First-principles data

Within r²SCAN, EuOs₂As₂ (I4/mmm) is found to have a total magnetic moment per atom of 1.37 μ_B/atom. LaMn3Cr4O12 (Im-3) was studied in r²SCAN+U, where its total magnetic moment per atom equals 0.00 μ_B/atom. TaMoC₂ (R3̄m) was studied in r²SCAN, where its total magnetic moment per atom equals 0.00 μ_B/atom. Na₂CaBiH (P4/mmm) was studied in HSE, where its total magnetic moment per atom equals 0.00 μ_B/atom. HfRhSi (Pnma) was studied in GGA-PBE, where its total magnetic moment per atom equals 0.00 μ_B/atom. Within r²SCAN, Mo₄CoSiB₂ (I4/mcm) is found to have a total magnetic moment per atom of 0.28 μ_B/atom. Within r²SCAN, MnBr2 (P-31m) is found to have a total magnetic moment per atom of 0.56 μ_B/atom. Within GGA-PBE, KMn₂F₆ (Fm3̄m) is found to have a total magnetic moment per atom of 1.00 μ_B/atom. rhombohedral GeTe was studied in optB88-vdW, where its total magnetic moment per atom equals 0.00 μ_B/atom. CoFe₃Al₂O₈ (P222₁) was studied in r²SCAN+U, where its total magnetic moment per atom equals 0.21 μ_B/atom. clinopyroxene CoGeO₃ was studied in r²SCAN+U, where its total magnetic moment per atom equals 0.00 μ_B/atom. Within GGA-PBE, Ca₂NiZnP₂ (P6̄m2) is found to have a total magnetic moment per atom of 0.00 μ_B/atom.